Task: estimate the r2SCAN result for the Ru_{i} defect in alpha-alumina [R-3c] (charge state -2) (remark: such values missed their lab check).
Answer: initial-state O 1s core-level binding energy shift relative to the pristine crystal for an atom 1.0 Å from the defect center -2.06 eV, initial-state O 1s core-level binding energy shift relative to the pristine crystal for an atom 2.6 Å from the defect center -0.71 eV, initial-state O 1s core-level binding energy shift relative to the pristine crystal for an atom 2.7 Å from the defect center -0.64 eV, initial-state O 1s core-level binding energy shift relative to the pristine crystal for an atom 2.8 Å from the defect center -1.08 eV, initial-state O 1s core-level binding-energy shift relative to the perfect crystal (single atom 2.9 Å from the defect center, lower value of the 2 inequivalent sites at that distance) -1.24 eV and initial-state O 1s core-level shift (CLS, binding-energy scale) from pristine bulk for one atom in the shell 2.9 Å from the defect center, higher in value of the shell's 2 site classes -0.56 eV

Task: estimate the r²SCAN+rVV10 on rev-vdW-DF2 geometries result for an ordered monolayer of the amine C12H27N (R-NH2 → RNH2*, R = dodecyl) on bare TiN(100) surface (Γ = 4.48 molecules nm⁻², 2/cell) (remark: not checked against measurements).
Answer: ΔE_rxn per molecule (vs uncoated surface + gas, negative if favourable) -1.87 eV and work function of the bare surface 2.78 eV

Task: estimate the ωB97M-V//PBE0-D3(BJ) result for the gas-phase reaction AlH2(OiPr) → AlH3 + Me2CO (remark: not checked against measurements).
Answer: 298 K reaction enthalpy 185.8 kJ/mol, ΔG_rxn at 298 K and 1 bar 140 kJ/mol, ΔG_rxn at 500 K and 1 bar 109 kJ/mol and ΔG_rxn at 700 K and 1 bar 79 kJ/mol

Task: estimate the transition-state theory with Eckart tunneling on PW6B95-D3(BJ)//ωB97X-D3(BJ) result for the gas-phase abstraction Rh(C2H4)2(acac) + CH3 → Rh(CH3C(O)CHC(CH2)O)(C2H4)2 + CH4 (acac: acetylacetonate) (remark: not checked against measurements).
Answer: log₁₀[k_∞(100 °C)/(cm³ molec⁻¹ s⁻¹)] -16.1, log₁₀[k_∞(200 °C)/(cm³ molec⁻¹ s⁻¹)] -15.4, log₁₀[k_∞(300 °C)/(cm³ molec⁻¹ s⁻¹)] -15.0 and log₁₀[k_∞(400 °C)/(cm³ molec⁻¹ s⁻¹)] -14.6

Task: estimate the rev-vdW-DF2 on r²SCAN+rVV10 geometries result for a single Pt adatom on suspended graphene containing a divacancy with its 4 edge atoms alternately replaced by N and O (remark: not checked against measurements; leaving the opening costs more).
Answer: through-plane migration barrier across the sheet from the deepest site 0.90 eV

Q: What does DD-PBE0 give for interstitial O in amorphous In-Ga oxide (In:Ga = 3:1) (at a site where it rests at charge 0 as a peroxide ion, with O bonded to In at 2.09 Å, In at 2.23 Å, and O bonded to In at 2.20 Å, In at 2.22 Å, Fermi level at the conduction band minimum, against ½O2) (remark: a learned potential made the glass; not checked against measurements, and a related check on crystals missed; a single hole may be bound too weakly; one site in one model)?
A: The formation energy of the defect in the -1 charge state is 0.55 eV.

Q: What does r²SCAN with semicore states give for an In atom (bonded to 6 O at 2.05 to 2.30 Å) in amorphous In-Zn oxide (In:Zn = 2:1) (defect-free, quenched sample 2) (remark: such values missed their lab check, which had only other elements; a learned potential made the glass)?
A: The ¹¹⁵In quadrupolar coupling constant C_Q is -188 MHz.

Task: estimate the rev-vdW-DF2 on r²SCAN+rVV10 geometries result for one Bi atom on free-standing monolayer GaSe with one Se vacancy in the upper face (remark: the same calculation in r2SCAN+rVV10 missed its lab check; may not be converged).
Answer: E_b at the lowest-energy site, relative to the free atom (positive = bound) 2.70 eV, E_TS − E_free atom for penetration through the sheet 0.24 eV, most favourable site energy, adatom on the perfect sheet taken as zero -2.42 eV and energy relative to an adatom on the pristine sheet at the transition state for passing through 0.52 eV

Q: What does r²SCAN+rVV10 give for one Cl2 molecule in hydrogenated amorphous silicon carbonitride (SiCN:H) with 21% H (modelled as Si46N32C26H28) (remark: not checked against measurements; the glass is a bond-switching model; for the intact gas, which may also react with the glass; in some cells the gas is partly an ion, which semilocal DFT favours)?
A: The median lowest-site insertion energy E_ins (5 cells, free-gas reference, negative = bound) is -0.31 eV and the median solution energy over 5 cells with zero-point correction (most favourable site in each, relative to the free gas, negative if bound) is -0.28 eV.

Q: What does binary-encounter-Bethe (BEB) theory on Hartree-Fock orbitals with an ωB97M-V threshold give for gaseous In(C5Me5) (name: (pentamethylcyclopentadienyl)indium) (remark: not checked against measurements)?
A: The total electron impact ionisation cross-section at 8 eV is 0.368 Å², the total electron impact ionisation cross-section at 10 eV is 2.12 Å², the total electron impact ionisation cross-section at 12 eV is 3.68 Å², the total electron impact ionisation cross-section at 15 eV is 6.12 Å², the total electron impact ionisation cross-section at 20 eV is 12.0 Å² and the total electron impact ionisation cross-section at 30 eV is 20.5 Å².

Task: estimate the r²SCAN+rVV10 result for the reaction SiH4 → SiH3* + H* (opening one of the surface's Si-Si bonds) on Cl-capped silicon (100)-(2×1) surface, one Cl on each atom of the dimers (A = 1.18 nm² per cell).
Answer: Si-Si separation at the saddle point (bond formed in the reaction) 2.71 Å, H–Si separation at the saddle point for the bond that forms 1.99 Å, Si–H separation at the saddle point for the bond that breaks 1.90 Å, interatomic Si–Si distance at the TS for a bond that breaks 2.87 Å and lower bound for the imaginary normal-mode frequency of the first-order saddle point 1017 1/cm

Task: estimate the optB86b-vdW on r²SCAN geometries result for Pd diffusion via vacancies in titanium disilicide [Fddd] (Si-site substitutional–vacancy pair, vacancy also on the Si site, a shortest and c longest axis) (remark: the same calculation in r2SCAN missed its lab check; an upper bound).
Answer: extrinsic diffusion activation energy (fixed vacancy concentration) 0.34 eV

Q: What does r2SCAN give for N on Se's site next to interstitial H in zinc-blende ZnSe [F-43m] (charge 0, C3v symmetry, atom: the defect's H, with 1 N as neighbours)?
A: The largest wavenumber from the one-atom partial Hessian (rest of the lattice frozen) is 3244 1/cm, the Einstein wavenumber along the intermediate principal axis (all other atoms fixed) is 790 1/cm and the Einstein wavenumber along the softest principal axis (all other atoms fixed) is 789 1/cm.

Q: What does ωB97M-V//r²SCAN+rVV10 give for H2 adsorbed on a full inhibitor layer of acetic acid (bound by AcOH + OH* → C2H3O2* + H2O; 0.7 per nm²) on amorphous SiO2 with a methylated surface, used as a model of SiOCH, having 2.8 Si-CH3 and 1.4 OH per square nanometer (A = 1.45 nm² per cell) (remark: r2SCAN+rVV10 missed its lab check on layers' densities and losses; one patch of a glass that a learned potential made; the slab may have a lower form)?
A: The adsorption energy for molecular (undissociated) adsorption, negative if favorable is -0.09 eV.

Q: What does r²SCAN+rVV10 give for the reaction N-AlMe(OiPr)* + N → N-AlMe(OCMe2)* + NH (hydrogen abstraction by a radical; following N-H* + AlMe2(OiPr) → N-AlMe(OiPr)* + CH4; the grafted Al is bonded to one N and one NH2 of the surface) on AlN(10-10) surface with one NH2 bonded to each topmost Al atom and one H to each topmost N atom (in-plane supercell area of 0.93 nm²) (remark: not checked against measurements)?
A: The forward barrier from the adsorbed state is 0.38 eV, the saddle-point energy relative to the reactant asymptote is 0.27 eV, the reverse activation barrier E_a,r with respect to the adsorbed products is 0.19 eV and the overall energy barrier including desorption (largest rise from any state to a subsequent one) is 0.47 eV.

Q: What does ωB97M-V without VV10//ωB97X-D3(BJ) give for gaseous Ni(NMe2) (name: (dimethylamido)nickel) (remark: not checked against measurements)?
A: The rotationally averaged electronic polarisability in the static limit is 11.5 Å³.

Task: estimate the optB88-vdW//rev-vdW-DF2 result for the reaction CHCHCCHO* → CHCHCCO* + H* on Ru(10-15) (remark: the same calculation in rev-vdW-DF2 missed its lab check).
Answer: energy barrier for the surface reaction from the adsorbed initial state 0.82 eV

Q: What does r2SCAN give for H-substituted InGaZnO4 (R3m, 6.25% of the O sublattice, 3.1×10²¹ cm⁻³) (crystal with Ga and Zn in separate layers, periodic array of neutral dopants, site beside 1 Ga and 3 Zn, at the undoped r2SCAN lattice, no spin-orbit coupling) (remark: not checked against measurements)?
A: The v_doped/v_undoped (band velocity at the Fermi surface, supercell folding corrected) is 0.79, the spectral weight of the unfolded band at the Fermi surface is 73 %, the H contribution to the band at the Fermi level is 1.2 % and the fraction of the band on the replaced host atom prior to doping, at the Fermi surface is 2.6 %.

Q: What does LAK on r²SCAN geometries give for an O atom (bonded to 2 In, 1 Ga and 1 Zn at 2.02 to 2.24 Å) in a-InGaZnO4 cooled at a rate of 270 × 10¹² K/s (melt-quench model no. 3, without defects) (remark: such values missed their lab check; a learned potential made the glass)?
A: The ¹⁷O QCC (C_Q) is -2.25 MHz.

Q: What does r²SCAN-D4//ωB97X-D3(BJ) give for the electron-induced breakup of a free Ag(CO) molecule into atomic silver, the CO⁺ cation and 2 outgoing electrons (remark: not checked against measurements)?
A: The thermodynamic threshold energy at 0 K is 14.02 eV.

Q: What does rev-vdW-DF2 give for Au/β-Mo2N(001) (single adatom, clean surface)?
A: The adatom–Mo bond length (shortest) at the most stable site is 2.83 Å, the Δz from the clean surface's topmost atom, at the most stable binding site is 1.62 Å, the Bader charge at the lowest-energy site is -0.55 e and the adatom local spin magnetic moment, magnitude, by Hirshfeld analysis at the energetically most favourable site is 0.00 μ_B.

Task: estimate the HSE06 on r²SCAN geometries result for a Zn atom (bonded to 4 O; 3.30 Å from the defect) at an O vacancy holding two H (charge 0; as two H on metals; the missing O was bonded to 2 In and 1 Ga; nearest metals Ga at 1.8 Å, In at 2.1 Å, In at 2.4 Å, Ga at 3.4 Å and Zn at 3.5 Å) in amorphous indium gallium zinc oxide with an atomic ratio of In:Ga:Zn = 3:1:2 (remark: such values missed their lab check; a learned potential made the glass).
Answer: nuclear quadrupole coupling constant C_Q of ⁶⁷Zn 13.5 MHz

Task: estimate the harmonic transition-state theory on optB88-vdW//rev-vdW-DF2 result for the reaction CHCC* → CCC* + H* on Si-terminated NbSi2(10-12) (remark: the same calculation in rev-vdW-DF2 missed its lab check on barriers; the surface itself rearranges).
Answer: log10 of the forward rate constant in s⁻¹ at 200 °C 1.7, log10 of the forward rate constant in s⁻¹ at 300 °C 3.6, log10 of the forward rate constant in s⁻¹ at 400 °C 5.0 and 300 °C reverse rate constant per site at unit coverages, log10(k/s⁻¹) 4.8

Q: What does r²SCAN+rVV10 give for Ge-doped monoclinic Hf0.5Zr0.5O2 (P21/c) with 6.25% of cation sites substituted (epitaxial constraint: polar phase (111), biaxial strain +2%, orientation of lowest energy for this phase, 1 SQS, Hf15Zr15Ge2O64)?
A: The cell volume normalized per cation site is 33.47 Å³ and the in-plane film stress, averaged over the two in-plane directions (tensile > 0) is -1.6 GPa.

Task: estimate the r²SCAN+rVV10 on r²SCAN geometries result for an extra Na atom in amorphous silicon oxycarbide with 9% C and no H (charge +1, mean over cells) (remark: not checked against measurements; the glass is a bond-switching model).
Answer: ΔE‡ for 10 Å migration from the lowest-energy site 0.63 eV

Q: What does r²SCAN+rVV10 give for WZ AlN(0001) between Zr-terminated ZrB2(0001) plates with no voltage across them (8 cation planes thick, AlB2-type ZrB2 strained to fit the film, abrupt single-domain model, at the interface that the polarization points away from) (remark: not checked against measurements)?
A: The height of the first electrode layer above the film's outermost cations is 2.46 Å, the rumpling of the electrode's first atomic plane is 0.00 Å, the Bader charge per unit area of the electrode half nearer the interface is 6.73 e/nm², the mean Bader charge q_Bader of the film's outermost N is -2.35 e and the maximum protrusion of film nitrogen beyond the film's outermost cations is 0.65 Å.

Task: estimate the optB86b-vdW result for a bilayer of H-WSTe (Te-W-S from the bottom) on WSe2 midway between AbA BaB and AbA CbC stacking (sites labeled bottom to top, uppercase for anions and lowercase for cations, strained to the same lattice parameter) (remark: not checked against measurements).
Answer: electrostatic potential offset between vacuum plateaus (top minus bottom) -1304.8 mV

Task: estimate the RPBE on rescaled r²SCAN geometries result for the Ru-B pair (Ru on Cu's site and interstitial B) in Cu [Fm-3m] (108-site supercell) (remark: not checked against measurements; the lone B has another site of nearly the same energy).
Answer: E_bind for the most energetically favourable geometry found (positive if bound) 0.907 eV

Task: estimate the B2GP-PLYP-D3(BJ)//ωB97X-D3(BJ) result for the ionizing collision of an electron with a free MoOBr3 molecule producing MoBr3 + O⁺ + 2e (remark: not checked against measurements).
Answer: thermodynamic threshold energy at 0 K 20.09 eV

Q: What does PBE0-D3(BJ) on r²SCAN+rVV10 geometries give for the reaction Si-O + HF → Si-F + H-O of one molecule with one Si-O bond in amorphous Zn2SiO4 network (one representative site: d(Si–O) = 1.65 Å, attacked Si neighbors 4 O, leaving O neighbors 1 Si + 2 Zn, ∠Si–O–X = 117°, 134° from this bond) (remark: barely checked against measurements; a learned potential made the glass; other bonds change too; probably about 0.2 eV too low, to judge by coupled cluster on molecules; the search is unsure in glasses with a metal; the highest of 3 saddles)?
A: The transition-state energy relative to the gas-phase molecule and pristine glass is 0.99 eV.

Task: estimate the r²SCAN-D4//ωB97X-D3(BJ) result for the protolytic ligand substitution of AlF3(g) with (CH3)2NNH2(g) that produces Al(CH3N(CH3)NH)F2(g) and releases HF(g).
Answer: ΔH_r(T = 298 K) 54.3 kJ/mol

Q: What does HSE06 on r²SCAN geometries give for an O atom (bonded to 4 Zn; 2.71 Å from the defect) at an O vacancy holding one H (charge -1; as H on metal; the missing O was bonded to 2 Ga and 2 Zn; nearest metals Ga at 1.8 Å, Ga at 2.2 Å, Zn at 2.4 Å, Zn at 2.6 Å and Zn at 2.9 Å) in amorphous indium gallium zinc oxide with an atomic ratio of In:Ga:Zn = 1:3:6 (remark: such values missed their lab check; a learned potential made the glass; metals trap two of the electrons, and in HSE06 such forms are almost never as stable as charge +1)?
A: The ¹⁷O QCC (C_Q) is -2.70 MHz.